Calculated properties

formula	symmetry	system	functional	remark	energy per atom referenced to the P3m1-ordered phase with 25% unlike pairs [meV/atom]
In₂NP	P3m1, No. 156	ordered P3m1 structure with 12% unlike-atom pairs	AM05	doubtful: it includes the strain energy of another functional's geometry	-9.017